When LaRu2GaC (Cmcm) is calculated with r²SCAN, the D(E_F) is 0.85 per eV per atom.
We ran r²SCAN on HfZrCoSi2 (C2/m, no. 12) and found that its D(E_F) is 0.36 per eV per atom.
We ran r²SCAN on La8Ni2Ru (C2/m, no. 12) and found that its D(E_F) is 0.97 per eV per atom.
When PdTi4S8 (C2/m, no. 12) is calculated with r²SCAN, the D(E_F) is 0.20 per eV per atom.
We ran r²SCAN on MnNi6Zn2 (Fmmm) and found that its D(E_F) is 0.80 per eV per atom.
When WNiSi (Pnma) is calculated with r²SCAN, the D(E_F) is 0.31 per eV per atom.
We ran r²SCAN on Nb5Ga2Sb (I4/mcm, no. 140) and found that its D(E_F) is 0.21 per eV per atom.
When Ti3Fe8Ge (R3m, no. 160) is calculated with r²SCAN, the D(E_F) is 0.54 per eV per atom.
We ran r²SCAN on Y3C4 (P4/mnc, no. 128) and found that its D(E_F) is 0.20 per eV per atom.
When Cu3Ag7 (Cm, no. 8) is calculated with r²SCAN, the D(E_F) is 0.26 per eV per atom.
When SrAu6Sn2 (P4/mmm) is calculated with r²SCAN, the D(E_F) is 0.27 per eV per atom.
When RbTh2Se6 (Immm, no. 71) is calculated with r2SCAN+rVV10, the D(E_F) is 0.080 per eV per atom.